Simulation summary

wurtzite AlN, nitrogen vacancy next to beryllium incorporated on the aluminum sublattice, charge +2, Cs symmetry, atom: the defect's Be, with 3 N as neighbours by HSE06 at r²SCAN's lattice => single-atom (Einstein) wavenumber (stiffest axis, with all other atoms held, 72-site cell, one k-point) 705 cm-1
Si-N bond breaking by H2O in the water-solvated Si(NH2)3-N(CH3)SiH3 cluster model of SiCN, neat H₂O, associative path, 3 added explicit H₂O by r²SCAN-D4/SMD//B3LYP-D4 (remark: this method missed its lab check) => Gibbs energy of the third intermediate relative to the separated reactants (adduct, 25 °C) -5.9 kJ/mol, Gibbs energy of the fourth intermediate relative to the separated reactants (adduct, 25 °C) 16.6 kJ/mol, Gibbs energy of the fifth transition state relative to the separated reactants (Si-N breaks, 25 °C) 22.0 kJ/mol
zinc-blende GaP, phosphorus antisite on the gallium site, S = 1/2 center, net charge -1, symmetry ~C3v by r²SCAN on HSE06 geometries => net spin on all the Ga atoms 0.13 electrons, net spin on all the P atoms 0.87 electrons
one Y atom on a free-standing 1H-MoSe2 sheet with an O impurity on one Se site of the upper surface, at its adsorption site for approach from above by r²SCAN+rVV10 (remark: this method missed its lab check) => height above the sheet's mid-plane 2.79 Å
MoO2Br2(ads) on B-precovered Mo(110) with an B areal density of 23.2 × 10^14 cm⁻², supercell area of 1.12 nm² by rev-vdW-DF2 (remark: this method missed its lab check on clean surfaces; a ligand has nearly left the adsorbed molecule) => adsorption energy (negative if bound) -1.97 eV
CH3CH(CH3)OH(ads) → CH3CH(CH3)O(ads) + H(ads) on Rh(111) with 1.3 nm⁻² of preadsorbed hexafluoroacetylacetonate, 1.57 nm² cell, hfac: hexafluoroacetylacetonate by RPBE//rev-vdW-DF2 (remark: the barrier may be too high, as the path starts above the reactants' lowest state; any barrier to entering the layer is left out) => energy of the transition state relative to the gas-phase reactant 1.05 eV
cobalt interstitial in amorphous Sc2O3, q = +2, midgap Fermi level, mean over the most stable site in each supercell by r²SCAN+rVV10 on r²SCAN geometries (remark: not checked against measurements; a learned potential made the glass) => solution energy (against bulk Co) 0.73 eV, solution energy (against a free Co atom) -4.16 eV
V_Ga near the SiO2/Al0.25Ga0.75N interface on the polar faces of Al0.25Ga0.75N, 3.9 Å into the Al0.25Ga0.75N from interface 2 (N-face (000-1) Al0.25Ga0.75N against SiO2), site bonded to 4 N by TASK (remark: one site in one model; shallow levels aren't counted; the defect moves or rebonds away from this site) => stable charge with the Fermi level at the VBM of Al0.25Ga0.75N 3 e, stable charge with the Fermi level at the CBM of Al0.25Ga0.75N -3 e
Cu(110) at zero adsorbate coverage, etch step CHF3(g) → CHF2 (on 2 Cu) + F (on 2 Cu) (CHF3 breaking its C-F bond), 1.08 nm² supercell by transition-state theory on r²SCAN+rVV10 (remark: not checked against measurements) => log10 of the rate of crossing the barrier in s⁻¹ (from the gas at 1 Torr, per free site, 25 °C) -15.4, log10 of the rate of crossing the barrier in s⁻¹ (from the gas at 1 Torr, per free site, 250 °C) -7.2, log10 of the rate of crossing the barrier in s⁻¹ (from the gas at 1 Torr, per free site, 600 °C) -2.6, log10 of the rate constant of crossing the barrier in s⁻¹ (from the adsorbed state, 25 °C) -9.3, log10 of the rate constant of crossing the barrier in s⁻¹ (from the adsorbed state, 250 °C) 0.4, log10 of the rate constant of crossing the barrier in s⁻¹ (from the adsorbed state, 600 °C) 5.7
NbSi2 (space group P6222), cleavage on the (0001) plane, C40 structure, cut between atomic planes 2.19 Å apart, with Nb and Si outermost on both sides by r2SCAN (remark: r2SCAN probably overstates the clean faces' magnetism) => largest atomic magnetic moment (at a rigid opening of 2.6 Å) 0.28 μB, largest atomic magnetic moment (at a rigid opening of 3.6 Å) 0.27 μB, largest atomic magnetic moment (rigidly separated, far apart) 0.24 μB
amorphous multicomponent oxide with In, Ga and Zn cations in a mole ratio of 1:3:6, O atom (bonded to 1 In, 1 Ga and 2 Zn; 3.15 Å from the defect) at an O vacancy holding two H (charge +2; as one H on metal and a hydroxyl; the missing O was bonded to 3 In and 1 Zn; nearest metals In at 2.2 Å, In at 2.4 Å, Zn at 2.5 Å, In at 3.1 Å and In at 3.2 Å) by HSE06 on r²SCAN geometries (remark: such values missed their lab check; a learned potential made the glass) => quadrupole coupling C_Q of ¹⁷O -1.61 MHz
Ru2Al3 (space group I4/mmm, no. 139), bromine hopping between interstitial positions, Br surrounded by 4 Al and 2 Ru at the rate-determining saddle point for three-dimensional diffusion by r2SCAN => Bader charge of Br -0.97 e, Bader volume of Br 17.0 Å³
added boron atom in amorphous TaN, one supercell, rate-limiting saddle of the lowest-barrier percolating path, N at 1.39 Å and Ta at 2.13, 2.33 and 2.36 Å nearby, without ZPE by r2SCAN (remark: not checked against measurements; for H in metallic glasses such barriers are mostly above the measured ones; a learned potential made the glass) => activation energy of permeation (per atom, from α-rhombohedral B) 2.69 eV
HfO2/SiO2 on Si0.75Ge0.25(001) pseudomorphically strained to Si, Si vacancy with added 4 H (charge 0; 3.0 Å into the Si0.75Ge0.25 from the Si0.75Ge0.25/SiO2 interface at the channel's upper face; nearest its centre are H at 1.1 Å, H at 1.1 Å and H at 1.2 Å) in a stack by PBEsol on HSE06 geometries (remark: atoms' shifts narrowly missed their lab check; one small model of the interface; the alloy is an ordered stand-in) => initial-state Si 2p binding-energy shift caused by the defect (one atom 3.9 Å from the defect's centre) -0.02 eV, initial-state Si 2p binding-energy shift caused by the defect (mean over 2 atoms 4.0 Å from the defect's centre, the lower in value of 2 sorts there) -0.09 eV, initial-state Si 2p binding-energy shift caused by the defect (one atom 4.0 Å from the defect's centre, the higher in value of 2 sorts there) -0.04 eV, initial-state Ge 2p binding-energy shift caused by the defect (one atom 4.0 Å from the defect's centre) -0.02 eV, initial-state Si 2p binding-energy shift caused by the defect (mean over 3 atoms 4.1 Å from the defect's centre) -0.07 eV, initial-state Si 2p binding-energy shift caused by the defect (one atom 4.3 Å from the defect's centre) -0.11 eV
Ni(CH3N(CH3)CH2CHN(CH3)CH3)Cl2(ad) → NiCl2(ad) + CH3N(CH3)CH2CHN(CH3)CH3(ad) on NiAl(100) (Al-terminated) by harmonic transition-state theory on RPBE//rev-vdW-DF2 (remark: the saddle has no imaginary mode on a rigid slab; an earlier saddle may be higher) => log10 of the forward rate constant in s⁻¹ (200 °C) 12.5, log10 of the forward rate constant in s⁻¹ (300 °C) 12.6, log10 of the forward rate constant in s⁻¹ (400 °C) 12.7, log10 of the backward rate constant in s⁻¹ (300 °C, per site at unit coverages) 9.5
amorphous In-Ga oxide (In:Ga = 1:2), O atom (of a hydroxyl; neighbours Ga at 1.87 Å (which has 5 O), In at 2.18 Å (6 O); H at 0.984 Å; 0.98 Å from the defect) at interstitial H (charge +1; as a hydroxyl; nearest metals Ga at 2.5 Å, Ga at 2.6 Å, In at 2.7 Å, Ga at 2.7 Å and In at 2.9 Å), 1 eV broadening, energy scale calibrated to ZnO's measured peak by r²SCAN with half a core hole (remark: not checked against measurements; a learned potential made the glass; includes a lasting rearrangement of the glass) => peak cross-section of the O K-edge absorption (1st of 3 peaks) 0.72 Mb, peak cross-section of the O K-edge absorption (2nd of 3 peaks) 1.35 Mb, peak cross-section of the O K-edge absorption (3rd of 3 peaks) 1.07 Mb
TiN(001)/HfO2(010)/TiN(001) heterostructure with HfO2 in the monoclinic phase, N atom (bonded to 5 Ti at 2.10 to 2.18 Å and 1 Hf at 2.17 Å; 3.0 Å from the defect's centre; in the electrode's outer plane) at an N vacancy (in the electrode's outer plane) in a stack by r2SCAN (remark: one small model of the interface; the stack has a lower, rebuilt form) => Bader charge of N (ground state) -1.91 e
the reaction CH3NCH2* → CH3N* + CH2* on Al/Cu-terminated θ-CuAl2(101) by optB88-vdW//rev-vdW-DF2 (remark: not checked against measurements) => reaction energy (each species adsorbed separately) -0.24 eV
the aqueous cleavage of the Ti-O bond of Ti(OH)F2-OTi(OH)3 (a cluster model of TiO2) by HF, 3 further explicit waters, etchant at 1 mol/L, a path on which the metal first binds the new group by PBE0-D3(BJ)/SMD//B3LYP-D4 (remark: this method missed its lab check; the change with temperature is unreliable; rough, as its top isn't a saddle; the metal has fewer neighbors than in many solids, so may react far more easily than its film; the metal may hold too few waters; ωB97M-V's barriers on metals are below measured ones; forms with a further bridge, which can be much lower, were left out) => log10 of the Eyring rate per bond in s⁻¹ (80 °C, 1 mol/L of etchant) 3.7
Al3Zr (space group I4/mmm, no. 139), suspended 0.94 nm diameter [100]-oriented nanowire, D0₂₃ structure, 16 atoms per repeat unit, composition Al12Zr4 by PBEsol on rescaled r²SCAN geometries (remark: its moments gain little, and may vanish with more k-points) => density of states at the Fermi level 1.07 states/(eV atom)
HfO2/Ge(001) interface, Ge dangling bond (backed by two Ge and one O) with added F (charge 0; 0.2 Å into the amorphous HfO2 from the interface; nearest its centre are F at 0.9 Å, Ge at 0.9 Å and O at 2.1 Å) in a stack by PBEsol on HSE06 geometries (remark: atoms' shifts narrowly missed their lab check; one small model of the interface) => initial-state Hf 4f binding-energy shift caused by the defect (one atom 3.4 Å from the defect's centre) 0.07 eV, initial-state O 1s binding-energy shift caused by the defect (one atom 3.5 Å from the defect's centre) -0.05 eV, initial-state Hf 4f binding-energy shift caused by the defect (one atom 3.8 Å from the defect's centre) -0.10 eV, initial-state O 1s binding-energy shift caused by the defect (mean over 2 atoms 3.8 Å from the defect's centre) -0.01 eV, initial-state Ge 2p binding-energy shift caused by the defect (one atom 3.8 Å from the defect's centre, the lower in value of 2 sorts there) -0.01 eV, initial-state Ge 2p binding-energy shift caused by the defect (one atom 3.8 Å from the defect's centre, the higher in value of 2 sorts there) 0.05 eV
hydroxylated α-cristobalite SiO2(101) (single silanols, 4.9 OH/nm²), reaction O-SiHCl2* + OH → O-SiCl2* + H2O (hydrogen abstraction by a radical; following O-H* + SiHCl3 → O-SiHCl2* + HCl; the grafted Si is bonded to one O of the surface), cell area 1.63 nm² by transition-state theory on HSE06-D3(BJ)//r²SCAN+rVV10 (remark: not checked against measurements; a higher saddle may lie on the way; depends by tenths of an eV on whether the radical is hydrogen-bonded; depends on whether the radical takes a hydrogen bond; the saddle covers only a later part of the step) => log10 of the rate constant of crossing the barrier in s⁻¹ (from the start of the path, 100 °C) -5.2, log10 of the rate constant of crossing the barrier in s⁻¹ (from the start of the path, 200 °C) -1.6, log10 of the rate constant of crossing the barrier in s⁻¹ (from the start of the path, 300 °C) 0.7, log10 of the rate constant of crossing the barrier in s⁻¹ (from the start of the path, 400 °C) 2.3
bilayer of GaSe-type Ga2SeTe (Te-Ga-Ga-Se from the bottom) on SnSe2 in AbC AccA stacking, stacking order: bottom → top, anions: uppercase, in-plane lattices: strained to match by r²SCAN+rVV10 (remark: not checked against measurements; rough, as the gap is nearly or fully closed) => interlayer spacing between the facing atomic planes 3.313 Å, electrostatic potential step (vacuum above minus below) -154.5 mV, interlayer shear mode of rigid layers 14.9 cm-1, interlayer breathing mode of rigid layers 24.7 cm-1, electron transfer from the lower layer to the upper -5.87 ×10¹² cm⁻²
GaAs (F-43m) with Y on 3.12% of the Ga sites (6.9×10²⁰ cm⁻³), periodic array of neutral dopants, at the undoped r2SCAN lattice by r2SCAN => mean linear lattice strain if the cell were freed 0.501 %, linear lattice strain per dopant density 7.30 Å³